First-principles data

Calculations on hexagonal La₂O₃ (-1% strain applied along the [11̄00] axis) with PBE (remark: doubtful) yield a directionally averaged hole effective mass (harmonic mean) of 1.826 m0.
With PW91, we obtain for δ-H₂Nb a bulk modulus B of 177 GPa.
With mBJ, we obtain for orthorhombic ordered PbS₀.₂Se₀.₈ [Immm, orthorhombic] (remark: doubtful) a directionally averaged hole effective mass (harmonic mean) of 0.164 m0.
Calculations on rhombohedral Li₂NbO₆Ta [R3, rhombohedral] with HSEsol yield a calculated lowest direct band-gap energy E_dir of 4.993 eV.
Calculations on zinc blende CdSe [F4̄3m, cubic] with PET-OMAD-S (machine-learned potential) yield a formation energy per atom of -0.57 eV atom⁻¹. When CdSe (α, P63mc) is measured, the formation enthalpy is -141.9 kJ/mol (298.15 K, from vapour pressure at 813-1013 K, Knudsen effusion).
With PBEsol, we obtain for Sb2AlP3 [P-6m2] (on the lattice of Sb2GaP3) a density of electronic states g(E) within roughly 0.2 eV on either side of the Fermi level of 0.320 states/eV per atom.
Calculations on cubic AuIn₂ [Fm3̄m, cubic] (biaxially strained by +0.5% in the (001) plane) with LDA yield a density of electronic states g(E) within roughly 0.2 eV on either side of the Fermi level of 0.345 states/eV per atom and an average Fermi velocity of 11.31 10⁵ m/s.
Calculations on rhombohedral LiNaO₆Ta₂ [R3, rhombohedral] with MACE-MPA-0 (machine-learned potential) yield a second-order elastic constant C44 of 65.39 GPa, a polycrystalline Poisson's ratio ν (Hill average) of 0.222, a longitudinal acoustic velocity (polycrystalline average) of 5.348 km s⁻¹, a polycrystalline shear wave velocity of 3.198 km s⁻¹ and a Debye temperature from elastic constants of 463.9 K.
Calculations on a free-standing 2D crystal of MoSeTe with HSE06 yield a calculated energy gap of 1.76 eV.
With PBE, we obtain for NiAs-type NiTe [P6₃/mmc, hexagonal] an average Fermi velocity of 4.992 10⁵ m/s.
With LDA, we obtain for tetragonal Ge₃HfO₈ [I4/mmm, tetragonal] (remark: doubtful: it includes the strain energy of another functional's geometry) a formation energy per atom of -1.97 eV atom⁻¹.
With PBE, we obtain for Hf₂La₂O₇ pyrochlore (remark: doubtful) a directionally averaged hole effective mass (harmonic mean) of 1.335 m0.
Calculations on CuTaO3 [R-3c] with MACE-MPA-0 (machine-learned potential) yield a formation energy per atom of -2.14 eV atom⁻¹.
With PBEsol, we obtain for orthorhombic ordered In₀.₅Ga₀.₅As [Pmn2₁, orthorhombic] a calculated energy gap of 0.00 eV. Measurements on In0.5Ga0.5As (alloy, F-43m) find a band gap of 0.75 eV.
With SevenNet-0 (machine-learned potential), we obtain for La2VAlO6 [P4/mmm] an average volume per atom of 11.8 Å^3/atom.
With GFN1-xTB (tight binding), we obtain for trigonal As₅Ga₅InSb [P3m1, trigonal] an isotropic shear modulus μ (Hill approximation) of 24.77 GPa, an E_VRH of 65.12 GPa, a second-order elastic constant C11 of 92.11 GPa, a second-order elastic constant C12 of 44.45 GPa, a second-order elastic constant C13 of 33.00 GPa and a second-order elastic constant C33 of 122.7 GPa.